Simulation summary

YNiIn (P-62m, no. 189)
functional: DFT-r2SCAN
states at the Fermi level per eV per atom of its element (Y 4d): 1.03
states at the Fermi level per eV per atom of its element (Ni 3d): 0.55
states at the Fermi level per eV per atom of its element (In 5s): 0.027
states at the Fermi level per eV per atom of its element (In 5p): 0.80